- amorphous SiO2 with 4.1 OH/nm², bis(cyclopentadienyl)dimethylhafnium adsorbed on a full inhibitor layer of trimethoxy(propyl)silane (bound by Si(nPr)(OMe)3 + H* → SiC5H13O2* + CH4O; 2.8 per nm²), less one molecule per cell,, 1.45 nm² cell: ωB97M-V//r²SCAN+rVV10 (remark: not checked against measurements; one patch of a glass that a learned potential made; the slab has a lower form) non-dissociative adsorption energy (negative if bound) -0.89 eV